DFT results

According to PBE0-D3(BJ)/SMD//B3LYP-D4, the aqueous cleavage of the Ga-N bond of GaCl2(H2O)-NH2 (a cluster model of GaN) by HCl (3 further explicit waters, etchant at 1 mol/L, its parts already together, a path on which the metal first binds the new group) (remark: this method missed its lab check; includes the metal's uptake of water; the metal may hold too few waters) has a free energy of the pre-reaction complex with respect to the isolated reactants at 25 °C of -10.8 kJ mol⁻¹, a ΔG_TS1 relative to the sum of the isolated reactants (Ga–Cl bond making, T = 25 °C) of 17.5 kJ mol⁻¹, a free energy at 25 °C of the intermediate with the bond unbroken and a new non-aqua ligand on the metal centre, relative to the isolated reactants of -14.0 kJ mol⁻¹, a ΔG‡ of the second TS (Ga–N scission with H transfer, 25 °C) measured from the separated reactants of 36.9 kJ mol⁻¹ and a free energy of the product complex with respect to the isolated reactants at 25 °C of -29.5 kJ mol⁻¹.